Simulation summary

r2SCAN run on Sc7Zr8Al5 (space group P4/m) finished: formation energy per atom = -0.27 eV atom⁻¹
r2SCAN run on Al5Sb2As3 (space group I-4m2) finished: calculated bandgap = 1.33 eV
r²SCAN+rVV10 run on γ-Sr2GeSe4 finished: pressure dependence of the mean index of refraction d⟨n⟩/dP = 29.31 10⁻³ per GPa, maximum stress-optic coefficient = 18.05 per TPa, maximum acousto-optical figure of merit n⁶p²/(ρv³) for longitudinal sound waves = 35.63 10⁻¹⁵ s³/kg, max. Brillouin FOM (n⁷p²/ρv) = 822 10⁻⁹ m² s/kg
full matrix elements in PBEsol, on HSE06's bands run on Al2Mg2Se4S (space group P-3m1) finished: hole mobility μ_h (full matrix elements) = 26 cm² V⁻¹ s⁻¹